monoclinic Co2InSb (P21), under uniaxial strain of +1.5% in the [001] direction, other dimensions fixed by DFT-LDA (remark: doubtful: the average over energy may be far from the value at the Fermi level itself, and can even change the other way) => density of states within about 0.2 eV of the Fermi energy 0.648 states/eV per atom
HfSnO4 (Cmmm), -2.25% biaxial strain in the (001) plane, other dimensions held by DFT (PBEsol) => lowest zone-centre optic mode frequency (negative when imaginary) 55.69 cm⁻¹, average high-frequency dielectric constant 4.442